α-cristobalite SiO2(101) with 4.9 single silanols per nm², C atom (in CHNiO2; bonded to H, 2 O and Ni) of the adsorbed product of the step O-Ni(C5H5)* + HCOOH → O-Ni(O2CH)* + CpH (earlier: NiCp2 binds at O-H and loses Cp as CpH), coverage 0.61 per nm²
functional: r2SCAN+rVV10
remark: the product may have lower forms
r(C-H): 1.10 angstrom
shortest C–O bond length: 1.25 angstrom
maximum bond distance r_max(C–O): 1.27 angstrom
r(C-Ni): 2.34 angstrom
height relative to the topmost heavy atom of the surface before adsorption: 2.1 angstrom

Ru(0001), with a full layer of H in fcc hollows, C atom (in a molecule with no bond to the surface; bonded to 3 H and C; one of 2 alike) of intact adsorbed SiMe3(NEt2), coverage 0.99 per nm²
functional: r2SCAN+rVV10
remark: at best metastable, as a reacted form is lower
r(C-H): 1.09 angstrom
interatomic distance between bonded C atoms: 1.53 angstrom
height relative to the topmost heavy atom of the surface before adsorption: 3.9 angstrom

adsorbate-free Si(111) (2×2) surface with adatoms and rest atoms, C atom (bonded to H and 2 C; C-C 1.34 to 1.48 Å; one of 2 alike) of intact adsorbed aniline, coverage 0.65 per nm²
functional: r2SCAN+rVV10
remark: the real surface's full reconstruction is left out
r(C-H): 1.09 angstrom
height relative to the topmost heavy atom of the surface before adsorption: 1.4 angstrom

clean m-HfO₂(1̄11), C atom (bonded to 3 H and Pt; one of 2 alike) of intact adsorbed Pt(MeCp)Me3, coverage 0.76 per nm²
functional: r2SCAN+rVV10
r(C-H): 1.09 angstrom
r(C-Pt): 2.07 angstrom
height relative to the topmost heavy atom of the surface before adsorption: 3.5 angstrom

bare amorphous Al2O3, C atom (in C2H6Ga; bonded to 3 H and Ga; one of 2 alike) of reacted GaMe3 (split into C2H6Ga (on O) and CH3 (on Al)), coverage 0.90 per nm²
functional: r2SCAN+rVV10
remark: one small patch, and a learned potential made the glass; other products may be lower
r(C-H): 1.09 angstrom
r(C-Ga): 1.94 angstrom
height relative to the topmost heavy atom of the surface before adsorption: 1.5 angstrom

bare Ge(100), with buckled dimers (p(2×2)), C atom (in C5H5Mg; bonded to H, 2 C and Mg; one of 5 alike) of the adsorbed product of the step MgCp2 → Mg(C5H5)* + C5H5*, coverage 0.78 per nm²
functional: r2SCAN+rVV10
remark: the product may have lower forms
r(C-H): 1.08 angstrom
minimum C–C bond length: 1.41 angstrom
d_max(C–C): 1.42 angstrom
r(C-Mg): 2.33 angstrom
height relative to the topmost heavy atom of the surface before adsorption: 3.6 angstrom